Computed values

Formula  Case  Method  Remark  N–H bond length [Å]  Length of the shortest nitrogen–gallium bond [Å]  Length of the longest nitrogen–gallium bond [Å]
clean GaN(10-10) surface  surface N atom (bonded to H and 3 Ga; level with the adsorbate-free surface's top heavy atom) beside reacted H2O2 (split into HO2 (on Ga) and H (on N)), surface coverage 1.01 nm⁻²  r2SCAN+rVV10  other products may be lower  1.02  1.94  1.96